DFT results

Compound & Symmetry & Theory & Remark & Energy relative to the P4/mmm phase [meV atom⁻¹] \\
\hline
rhombohedral ThPb & R3̄m & HSE06 & doubtful: it includes the strain energy of another functional's geometry & 141.6 \\